First-principles data

According to HSE06 hybrid DFT, V_O with NH added, near the amorphous Al2O3/amorphous InGaZn4O7 interface (0.2 Å into the amorphous Al2O3 from interface 1) (remark: one site in one model; the passivant doesn't stay bonded at the defect) has a total spin magnetisation in charge state -2 of 0.00 μB.
According to HSE06 hybrid DFT, interstitial H near the interface of Al2O3 on Al0.25Ga0.75N(0001) (5.0 Å into the amorphous Al2O3 from interface 1, the Ga face, (0001), of Al0.25Ga0.75N against Al2O3, bonded to 1 O at charge +1, bonded to 2 Al at charge -1) (remark: one site in one model; its depth differs with its charge) has a total spin magnetisation in charge state -1 of 0.00 μB, a nearest-neighbor distance of the H atom, to Al, charge state -1 of 1.599 Å and a net atomic charge on the H atom from IAO population analysis, charge state -1 of -0.28 e.
According to HSE06 hybrid DFT, Sb on Mo's site in free-standing monolayer 2H-MoSe2 (remark: the spin is unsure; such sites, shapes and spins missed their lab check) has a μ_spin, net, at charge +1 of 2 μB.
According to HSE06+D3(BJ), an O dangling bond (backed by two Al) near the interface of amorphous Al2O3 on monolayer MoS2 (1.2 Å into the amorphous Al2O3 from interface 1) (remark: one site in one model) has a total spin magnetisation in charge state -1 of 0.00 μB, a nearest-neighbor distance of the O atom, to Al, charge state -1 of 1.705 Å and a net atomic charge on the O atom from IAO population analysis, charge state -1 of -0.97 e.